triclinic SnTiZr2S2Se6 (P1, #1); optPBE-vdW (remark: doubtful: it includes the strain energy of another functional's geometry); mixing enthalpy with respect to Cm ZrSnSSe3 and Cm ZrTiSSe3 5.176 meV per atom